{"formula": "Mg2VAs3", "sg": "Cmc21, no. 36", "xc": "PBEsol", "bulk modulus [GPa]": 46}
{"formula": "Nb5V", "sg": "Cmmm, no. 65", "xc": "r²SCAN", "volume [Å³ per atom]": 17.3}
{"formula": "RuNiAgAl2", "sg": "I4mm", "case": "+2.25% biaxial strain in the (001) plane", "xc": "HSE06", "density of states within about 0.2 eV of the Fermi level [states/eV per atom]": 0.257}
{"formula": "Li4CuAsBrCl", "sg": "Imm2, no. 44", "xc": "DD-PBE0", "computed band gap [eV]": 2.54}
{"formula": "In4Al3P2Sb5", "sg": "R3m, no. 160", "xc": "MACE-MPA-0 (machine-learned potential)", "elastic constant C44 [GPa]": 17.08, "Poisson's ratio (Hill average)": 0.320, "Vickers hardness (empirical estimate) [GPa]": 2.970, "longitudinal speed of sound in a polycrystal [km/s]": 3.961, "transverse speed of sound in a polycrystal [km/s]": 2.039, "elastic Debye temperature [K]": 217.9}
{"formula": "Cu2CdGeSeSTe2", "sg": "Cm, no. 8", "xc": "r²SCAN", "mean distance from Se to its 4 nearest neighbours [Å]": 2.524, "mean distance from S to its 4 nearest neighbours [Å]": 2.374}
{"formula": "KSbS2", "sg": "P-3m1, no. 164", "xc": "PBEsol", "elastic Debye temperature [K]": 283.5}
{"formula": "WRuCoPd", "sg": "Pmmm, no. 47", "xc": "PBEsol+DMFT", "largest lasting moment of a d shell in the paramagnet [μB]": 0.511, "largest instantaneous moment of a d shell [μB]": 1.537, "mass enhancement of the quasiparticles": 1.670}